First-principles data

Compound; Symmetry; System; Method; Remark; Result
SnMgO2; -; freestanding sheet; DFT (PBEsol); -; calculated VBM–CBM gap 2.2 eV
NiCu4Al7; Pmmm; -; MACE-MPA-0 (machine-learned potential); -; "Voigt–Reuss–Hill shear modulus 50.86 GPa; Young's modulus (Voigt–Reuss–Hill average) 130.9 GPa"
GeSi3O8; P321; -2% biaxial strain in the (0001) plane; DFT (PBEsol); doubtful; first-shell O bond distance (max.) 1.755 Å
tetragonal InAlN2; P4/mmm, #123; -; DFT (PBEsol); -; "calculated density 6.574 g/cm3; average nearest-neighbour interatomic distance 2.205 Å; cell length a 3.119 Å; c-axis length 4.410 Å; average of the 6 shortest interatomic distances from the In site 2.205 Å"